Calculated properties

| Crystal | System | Functional | Remark | Theoretical bandgap energy (counting any defect levels) [eV] |
|---|---|---|---|---|
| Mg/Sn co-substituted GaN in the layered hexagonal phase, kept flat, with cation-site fractions of 25% and 25%, respectively | fully relaxed Ga24Mg12Sn12N48 supercell, one special quasi-random structure | r²SCAN+rVV10 | the same calculation in HSE06 missed its lab check | 0.7 |